Calculated properties

rhombohedral ordered Sn0.25Ge0.75Te (R3m, no. 160), Al substituting for Ge, sublattice concentration 1/12 by r²SCAN -> substitution energy E_sub -0.1 eV